Calculated properties

DFT-r2SCAN predicts that monoclinic Ag2BiPuSe4 (silver bismuth plutonium selenide) (#10) has a number of 4d electrons per silver atom in filled states of 9.9, an Ag 4d-band center vs. VBM (occupied states) of -3.78 eV, a number of 6s electrons per bismuth atom in filled states of 2.0, a Bi 6s-band center vs. VBM (occupied states) of -10.82 eV, a number of 6p electrons per bismuth atom in filled states of 2.3 and a number of 6d electrons per plutonium atom in filled states of 2.0.